First-principles data

r²SCAN+rVV10 run on MgRu₂O₆ (space group Pbcn) finished: volume = 11 Å³/atom
r²SCAN+rVV10 run on Co₂Te₃ (space group C2/m) finished: shear modulus = 42 GPa, Young's modulus = 103 GPa
r2SCAN run on AlRuO₃ (space group P2/c) (remark: the magnetic order is undecided) finished: largest atomic moment = 0.19 μB, magnetisation = 0.00 T, size of the spin polarisation at Fermi level = 0.00 %, lead of parallel spins over the best other order = -4 meV per magnetic atom
r2SCAN run on (213̄1)-oriented Rh₇IrAl₈ surface (space group R3m) finished: surface energy = 1.8 J/m2
r2SCAN run on V₈O₁₉ (space group P1) finished: density = 3.87 g/cm³, energy above competing phases = 41 meV/atom, cohesive energy = 5.86 eV/atom
r²SCAN+rVV10 run on MgZrSnO4 (space group Pnma) finished: volume = 13 Å³/atom
r2SCAN run on Ca₂Au₂O₃ (space group Ibam) finished: magnetic moment = 0.0 μB/atom
r²SCAN+DMFT at 600 K with a fixed double counting, paramagnetic run on YMnC (space group P4₂/nnm), double counting: fixed, bands: r2scan, kelvin: 600 finished: paramagnet's gap by DMFT = 0.0 eV, paramagnet's largest lasting local moment along one axis by DMFT = 2.61 μB, largest instantaneous local moment along one axis by DMFT = 3.01 μB